At the r2SCAN+rVV10 level, a loss peak (mostly the O-H stretch of weakly hydrogen-bonded OH bonded to Si) in the infrared difference spectrum (after less before, reacting groups only, field normal to the surface, 20 cm-1 line width) of the step O-H* + SiH3(NiPr2) → O-SiH3* + HNiPr2 on α-cristobalite SiO₂(101) surface with 4.9 single silanol groups per nm² (supercell cross-section 1.6 nm²) (remark: such values missed their lab check in r2SCAN+rVV10; the product may have lower forms) shows a harmonic frequency of 3697 cm^-1.

At the r2SCAN+rVV10 level, the band of the bend of GeH bonded to Cl and two Si (the higher in wavenumber of 2 such; one mode per cell) at the reacting site before the step Cl* + H* → HCl(g) (with one atom from each of two neighbouring top atoms that aren't dimerised (GeH-Cl and GeH-H); each site atom also has an outer H) on Si(001)-2×1 with adsorbed H on all spectator sites (supercell cross-section 2.4 nm²) shows a harmonic frequency of 707 cm^-1 and a harmonic vibrational frequency upon H-to-D isotopic substitution of 507 cm^-1.